DFT results

1. I2 Sn2 Te1 [R-3m]: r2SCAN+rVV10 bulk modulus 22 GPa
2. Au3 H1 P4 Si4 [P6_3mc]: r2SCAN bulk modulus 61 GPa
3. PbRe2O8 [P-3]: r2SCAN bulk modulus 16 GPa
4. Ca5Ge3 [I4/mcm]: PBEsol bulk modulus 41 GPa
5. Mo1 Nb2 O8 [Cmm2]: r2SCAN+rVV10 bulk modulus 170 GPa
6. B2 Cr1 O6 Sc1 [R-3]: r2SCAN bulk modulus 194 GPa
7. B1 Ru3 Ta1 [Pm-3m]: r2SCAN bulk modulus 295 GPa
8. Hf1 Ru2 Si1 [Fm-3m]: r2SCAN bulk modulus 247 GPa
9. Bi1 O12 Tb1 V2 W2 [Pc]: r2SCAN+U bulk modulus 155 GPa
10. TlSc2PS2 [P-3m1]: r2SCAN bulk modulus 67 GPa
11. CuHgCdZnAlTe5 [P1]: r2SCAN+rVV10 bulk modulus 50 GPa
12. Sc2C (discandium carbide) [R-3m]: r2SCAN bulk modulus 86 GPa
13. Ca2 Fe1 Mo3 O12 [I4_1/a]: r2SCAN bulk modulus 93 GPa
14. CsFe2As2 [I4/mmm]: r2SCAN bulk modulus 35 GPa
15. VO2F (vanadium dioxide fluoride) [P6_3/m]: r2SCAN bulk modulus 26 GPa
16. Ce1 O12 V4 [P4/nbm]: r2SCAN bulk modulus 22 GPa
17. H1 S1 Y1 [P-6m2]: r2SCAN bulk modulus 97 GPa
18. Cd2 Pt5 Ti1 [P4/mmm]: r2SCAN bulk modulus 196 GPa
19. Ca1 O8 Zn7 [P3m1]: r2SCAN bulk modulus 136 GPa
20. Ca2Ni3O8 [C2/m]: r2SCAN+U+rVV10 bulk modulus 151 GPa
21. Ba6 Hf5 N1 O17 Ta1 [Pmmm]: r2SCAN bulk modulus 176 GPa
22. Ba5 Cs1 Nb2 O18 Ta4 [Pmmm]: PBEsol bulk modulus 192 GPa
23. HfCl2 (hafnium(II) chloride) [P6_3/mmc]: r2SCAN+D4 bulk modulus 37 GPa
24. Co1 H2 Pd1 [C2/m]: r2SCAN bulk modulus 145 GPa
25. Mg2CdTe3 [Imm2]: r2SCAN+rVV10 bulk modulus 40 GPa
26. Bi3 In1 [Im-3m]: r2SCAN+rVV10 bulk modulus 52 GPa
27. In4 N4 O1 Zn1 [R3m]: r2SCAN+rVV10 bulk modulus 141 GPa
28. cubic perovskite SrVO3: PBEsol bulk modulus 201 GPa
29. N1 O5 Sc6 [P-3m1]: r2SCAN bulk modulus 193 GPa
30. NiCo2O4 (nickel cobalt oxide) [Imma]: r2SCAN bulk modulus 221 GPa
31. In1 Se3 Y1 [R3m]: r2SCAN+rVV10 bulk modulus 36 GPa
32. La6YCd [P-62c]: r2SCAN bulk modulus 30 GPa